DFT results

formula & case & functional & remark & electron trapping cross-section at 300 K, direct multiphonon mechanism, trap charge +2 before capture [cm²] \\
\hline
monoclinic hafnium dioxide & defect pair of C incorporated on the O sublattice and an O monovacancy, 4-fold Hf-coordinated O site (mean distance 2.20 Å) and 3-fold Hf-coordinated O site (mean distance 2.08 Å), total magnetic moment 0 μB for q = +2 and 1 μB for q = +1, metastable configuration for q = +1 & HISS + one-dimensional multiphonon theory with HSE06 coupling & it has rearranged away from the named sites; one charge is never the lowest (negative U); one vibration describes it poorly; the carrier moves to other atoms on the way, and a lower barrier may exist; near or past the s-wave limit, so it only shows fast capture; such values missed their lab check badly, and real capture can be far faster & 2.1e-13 \\